{"formula": "wurtzite GaN", "sg": "P63mc", "case": "S on N's site next to Si on Ga's site", "xc": "r²SCAN", "E_b (positive = bound) for (S_N–Si_Ga)^{2+} formed from S_N^{+} + Si_Ga^{+} [eV]": -0.77}